Calculations on Al diffusion along the Σ13 (431)[-111] symmetric tilt grain boundary in fcc Cu with RPBE (remark: the same calculation in r2SCAN missed its lab check) yield an Em of the substitutional Al–Cu vacancy pair along [-111] of 1.06 eV and an Em of the substitutional Al–Cu vacancy pair along [2-57] of 1.14 eV.